First-principles data

formula, space group, case, theory, remark, A_iso(¹¹⁵In) [MHz], anisotropic ¹¹⁵In hyperfine interaction constant b (A∥ = a + 2b) [MHz]
bixbyite In2O3, Ia-3, "Tc_{In}, charge +3, spin 1/2, on the In site with 6 O at a mean 2.19 Å, about C2 symmetry, nucleus: In with 6 O at 2.10 to 2.34 Å, 3.4 Å from the atom with the most spin, mean of 2 alike", r2SCAN on HSE06 geometries, the isotropic part lacks core polarization, 128, 5.83
InP, -, "Fe_{In}, charge -1, spin 2, about D2d symmetry, nucleus: In with 4 P at 2.54 to 2.57 Å, 4.12 Å from the atom with the most spin, mean of 4 alike", DD-PBE0 on HSE06 geometries, the isotropic part lacks core polarization, 29.2, 1.58
rutile SnO2, P42/mnm, "(In_{Sn}–In_{Sn}) defect complex, charge -1, spin 1/2, about Cs symmetry, nucleus: In with 6 O at 2.06 to 2.21 Å, part of the defect, 2.21 Å from the atom with the most spin", PBEsol on HSE06 geometries, the isotropic part lacks core polarization, -62.6, -0.97
GaN, -, "(In_{Ga}–Mg_{Ga}) defect complex, charge 0, spin 1/2, about C1 symmetry, nucleus: In with 4 N at 2.07 to 2.13 Å, part of the defect, 4.6 Å from the atom with the most spin", hybrid DFT (HSE06), may not be the lowest state of this charge; the cell is far too small for this state; sensitive to the k-mesh; the isotropic part lacks core polarization, -67.1, 3.08
InGaZnO4, P2/m, "(W_{In}–V_{Zn}) defect complex, Ga and Zn ordered in rows, charge 0, spin 1/2, on the In site with 6 O at a mean 2.19 Å, about C1 symmetry, nucleus: In with 6 O at 2.15 to 2.22 Å, 3.32 Å from the atom with the most spin", r2SCAN on HSE06 geometries, "sensitive to the k-mesh; rough, as it's sensitive to the k-mesh; the isotropic part lacks core polarization", 248, 2.56